Computed values

[r2SCAN+rVV10] Y2Si2O7 (amorphous), reaction Y-O + NH3 → Y-NH2 + H-O of one molecule with one Y-O bond, at one 2.26 Å bond picked for a low transition state and for a low product, with the attacked Y bonded to 8 O, and the leaving O to 1 Si and 2 Y at angles of 98° and 141° to the bond, in the product (remark: a learned potential made the glass; other bonds change too; the attacked bond doesn't fully break): Y–O distance (attacked atom to leaving atom) = 2.53 angstrom, d(Y–N) between the attacked atom and the N from the molecule = 2.29 angstrom, N(molecule)–H(transferred) distance = 3.29 angstrom, distance between the leaving-group oxygen and the transferring hydrogen = 0.99 angstrom